Formula; Space group; System; Functional; Cd-Te bond length (most elongated bond) under a biaxial strain of 10% [Å]; Cd-Te bond length (most elongated bond) under a biaxial strain of 12% [Å]; Cd-Te bond length (most elongated bond) under a biaxial strain of 14% [Å]
CdTe; F-43m, no. 216; stretched equally in all directions within (111), thickness unconstrained; r2SCAN; 3.023; 3.069; 3.116